Formula  Case  Functional  Remark  Result
metal-insulator-metal stack (monoclinic HfO2(001), TaC(001) electrodes)  Ta atom (bonded to 5 C at 2.14 to 2.33 Å; 2.2 Å from the defect's centre; in the electrode's outer plane) at an O vacancy (2.1 Å into the monoclinic HfO2(001) from the electrode's outer plane) in a stack  r2SCAN ΔSCF  atoms' shifts narrowly missed their lab check; one small model of the interface; the stack has a lower, rebuilt form; atoms move off their sites  difference of the Ta 4f binding energy from that of gaseous TaF5 (the solid's counted from the Fermi level, and the gas's from the vacuum level) -12.17 eV; core-level Ta 4f binding-energy shift (relative to the mean line inside the electrode without the defect) -0.19 eV
TaN(001)/amorphous HfO2/TaN(001) with an excess of 4.8 O atoms nm⁻²  Ta atom (bonded to 4 N at 2.10 to 2.28 Å and 1 O at 2.16 Å; 2.3 Å from the defect's centre; in the electrode's outer plane) at an N vacancy (0.3 Å outside the electrode's outer plane) in a stack  PBEsol ΔSCF on r2SCAN geometries  atoms' shifts narrowly missed their lab check; one small model of the interface; the stack has a lower, rebuilt form; includes a wider rearrangement of the stack; atoms move off their sites  difference of the Ta 4f binding energy from that of gaseous TaF5 (the solid's counted from the Fermi level, and the gas's from the vacuum level) -11.66 eV; core-level Ta 4f binding-energy shift (relative to the mean line inside the electrode without the defect) -0.27 eV; initial-state part of the Ta 4f shift (relative to the mean line inside the electrode without the defect) -0.34 eV; final-state (screening) part of the Ta 4f shift (relative to the mean line inside the electrode without the defect) 0.07 eV